With r²SCAN+rVV10, we obtain for cubic LaAlO$_{3}$ (110) with a hexagonal LaGa$_{2}$ (0001) overlayer (remark: this method failed a lab check: work of separation) an ideal work of separation of 1.53 J/m^2.
With r2SCAN meta-GGA, we obtain for La$_{3}$AsO$_{6}$ in Cmc2$_{1}$, No. 36 a density of 5.75 g/cc, a ΔE vs. competing phases of 43 meV atom⁻¹ and an E$_{coh}$ per atom of 6.30 eV atom⁻¹.
With r²SCAN+rVV10 with HSE06 band edges, we obtain for orthorhombic KO (110) on top of tetragonal Ca$_{4}$Sb$_{2}$O (001), lattice match 2 a VBO (KO relative to Ca$_{4}$Sb$_{2}$O) of -2.57 eV and a CBO (KO relative to Ca$_{4}$Sb$_{2}$O) of 0.303 eV.
Calculations on P21/c As2Se3(010) on F-43m InP(100), fit 2 with r²SCAN+rVV10 yield an ideal work of separation of 0.437 J/m^2, a shortest film–substrate distance of 2.87 Å and an interface dipole potential step ΔV of -0.251 eV.
Calculations on hexagonal MoS$_{2}$ (0001) with a hexagonal SrAg$_{5}$ (0001) overlayer with r²SCAN+rVV10 yield a shortest film–substrate distance of 3.02 Å and an interface dipole potential step ΔV of -0.898 eV.
With r²SCAN+rVV10, we obtain for orthorhombic Ba$_{2}$In$_{2}$O$_{5}$ (100) with a B1 MgO (100) overlayer a shortest film–substrate distance of 1.96 Å.
Calculations on P21/c La2Si2O7(001) on P63mc BeO(10-10) with r²SCAN+rVV10 yield an ideal work of separation of 1.32 J/m^2, a shortest film–substrate distance of 1.66 Å and an interface dipole potential step ΔV of -1.21 eV.
Calculations on rhombohedral Al$_{2}$O$_{3}$ (01$\bar{1}$2) with a trigonal CdAs$_{2}$O$_{6}$ (10$\bar{1}$0) overlayer with r²SCAN+rVV10 yield an ideal work of separation of 2.24 J/m^2, a shortest film–substrate distance of 1.81 Å and an interface dipole potential step ΔV of 2.60 eV.